DFT results

formula; case; method; remark; maximum displacement of the membrane atoms [angstrom]; magnetic moment from the integrated net spin density [μ_B]
one H2O molecule on free-standing monolayer 1H-WS2 with two S vacancies, one in each face and as close as they can be; dissociated and chemisorbed; r²SCAN+rVV10; one such state, which may not be the lowest; 0.22; 0.00